According to LAK, a sheet of HgZnCl4 (on the lattice of HgZnBr4) has a theoretical minimum direct band gap of 3.201 eV.
According to AM05+U, spinel MnIn2O4 (-1.5% biaxial strain in the (001) plane) has a theoretical minimum direct band gap of 1.043 eV.
According to GGA-PBEsol, a sheet of Cu2WS4 (+4% biaxial strain in its plane) has a strain energy Es of 24.18 meV atom⁻¹ and a mean in-plane 2D stress (positive = tensile) of 2.216 N/m.
According to r2SCAN meta-GGA, MgLaInO4 (I4mm) has a formation energy from the elements of -2.61 eV/atom.
At the HSE06@PBE level, SnC (No. 186) (-0.8% uniaxial strain along [1-100]) shows a theoretical minimum direct band gap of 1.675 eV.
According to GGA-PBEsol, SnWO5 (No. 26) (+2% uniaxial strain along [001]) (remark: without LO-TO splitting) has a maximum zone-center phonon frequency (no LO-TO splitting) of 1016 1/cm.
According to r2SCAN meta-GGA, ZrGe2SiS8 (No. 12) (remark: doubtful: it includes the strain energy of another functional's geometry) has a formation energy from the elements of -0.51 eV/atom.
At the PET-OMat-S (machine-learned potential) level, Hf3SiO8 (Immm) (-0.75% biaxial strain in the (100) plane) shows a volume of 11.4 Å3/atom.